With PBE, we obtain for the (11-20) surface of Nb2WCN2 in P3m1 (4.4 Å film) a density of states within about 0.2 eV of the Fermi level of 0.754 states/eV per atom. Calculations on a Sc2Ni2Sn(100) slab in P4/mbm, tetragonal (3.6 Å thick layer) with PBE yield a density of states within about 0.2 eV of the Fermi level of 0.819 states/eV per atom. Calculations on CSi7 in Cm with PBEsol yield a density of states within about 0.2 eV of the Fermi level of 0.070 states/eV per atom. With RPBE, we obtain for a sheet of HfSnSe2Te2 in P2/m (2 layers) (remark: doubtful: the k-mesh, or the interpolation on it, may be too coarse) a density of states within about 0.2 eV of the Fermi level of 0.322 states/eV per atom. Calculations on a (111) film of Cu (about 8 Å thick) with MS2 yield a density of states within about 0.2 eV of the Fermi level of 0.329 states/eV per atom. Calculations on an antifluorite dimagnesium stannide(110) slab in Fm-3m, cubic (7.1 Å thick layer) with PBEsol (remark: doubtful) yield a density of states within about 0.2 eV of the Fermi level of 0.219 states/eV per atom. With SCAN, we obtain for ordered NbAs0.5P0.5 in Imm2, orthorhombic (remark: doubtful) a density of states within about 0.2 eV of the Fermi level of 0.156 states/eV per atom and a mean Fermi velocity of 3.339 10⁵ m/s. With rSCAN, we obtain for a NbRuAl2(100) slab in I-4m2, tetragonal (7.9 Å thick layer) a density of states within about 0.2 eV of the Fermi level of 0.366 states/eV per atom. Calculations on a TaMoC2(11-20) slab in P-6m2, hexagonal (7.3 Å thick layer) with LDA yield a density of states within about 0.2 eV of the Fermi level of 0.610 states/eV per atom. Calculations on the (001) surface of YO in Fm-3m (14.5 Å film) with LDA yield a density of states within about 0.2 eV of the Fermi level of 0.379 states/eV per atom. With PBE, we obtain for Ni2AuAg in C2/m, monoclinic a density of states within about 0.2 eV of the Fermi level of 1.173 states/eV per atom, a mean Fermi velocity of 2.808 10⁵ m/s, a spin polarisation near the Fermi level of -63.04 % and a largest spin moment on one atom of 0.460 μB. With LDA, we obtain for a C54 titanium digermanide(100) slab (3.7 Å thick layer) a density of states within about 0.2 eV of the Fermi level of 0.724 states/eV per atom. Calculations on a L12 Ni3Fe(111) slab (10.2 Å thick layer) with PBE yield a density of states within about 0.2 eV of the Fermi level of 0.862 states/eV per atom, a spin polarisation near the Fermi level of -63.06 % and a largest spin moment on one atom of 2.978 μB. With PBE+D3(BJ), we obtain for a Ba2CuO3(001) slab in Immm, orthorhombic (6.5 Å thick layer) (remark: doubtful) a density of states within about 0.2 eV of the Fermi level of 0.109 states/eV per atom. With r²SCAN, we obtain for WTiO4 in I-4m2, tetragonal a density of states within about 0.2 eV of the Fermi level of 0.292 states/eV per atom. Calculations on MnNbAs2 in P-3m1 with PBE yield a density of states within about 0.2 eV of the Fermi level of 0.756 states/eV per atom, a mean Fermi velocity of 3.176 10⁵ m/s, a spin polarisation near the Fermi level of -25.40 % and a largest spin moment on one atom of 2.763 μB.